First-principles data

The point defect Au$_{Cu}$ (site 2 of 3) in intermetallic Y$_{6}$CoCu$_{5}$ [C2/m] (1/10 substitution) was studied in HSE06, where its energy of substitution equals -1.22 eV. Within r²SCAN, O substituting for Cl in Rb2MnCl6 [Fm-3m] (1 in 24) is found to have a total spin magnetic moment of the cell of 11 μ_B and a largest on-site spin moment of 3.008 μ_B. Within BLYP, the point defect Ti$_{i}$[0] in titanium silver sulfide Ti$_{3}$Ag$_{3}$S$_{8}$ [R$\bar{3}$m] (supercell of 28 atoms) (remark: doubtful: the cells may differ in a second way, such as a distortion that only some of them made, so their differences needn't come from the stated change) is found to have a D(E) averaged from about 0.4 eV below to about 0.4 eV above E$_{F}$ of 0.483 states/eV per atom. The point defect V$_{K}$[0] (site 1 of 2) in potassium selenide KSe [P$\bar{6}$2m] (supercell of 36 atoms) was studied in r²SCAN, where its average nearest-neighbor outward relaxation at the defect site equals 0.115 angstrom and its maximum atomic displacement in the host lattice equals 0.191 angstrom. Within HSE06, the hafnium tantalum gallium silicide Hf$_{4}$Ta$_{4}$Ga$_{3}$Si [P2] is found to have an average volume per atom of 17.9 Å3/atom. Within HSEsol, a (110) film of Zr8Sn (about 14 Å thick ({100} on the underlying cubic axes), with Sc for the outermost Zr) is found to have a WF of 3.36 eV. The point defect W$_{Mo}$ in intermetallic TiMoNi$_{2}$Al$_{4}$ [Pmm2] (1/4 substitution) was studied in HISS, where its D(E) averaged from about 0.4 eV below to about 0.4 eV above E$_{F}$ equals 0.366 states/eV per atom. Within r2SCAN+rVV10, Hg substituting for Cu in Cu2CoSnSe4 [I-42m] (1 in 8) is found to have an energy of substitution of 0.74 eV.